Formula & Space group & Theory & Result \\
\hline
NaTl$_{3}$V$_{2}$Cl$_{9}$ & C2/m, #12 & r²SCAN+U+rVV10 & total magnetic moment per atom 0.00 μ_B/atom \\
SnTeSe4 & C2/m & r²SCAN+rVV10 & average electron effective mass 0.39 m_0 \\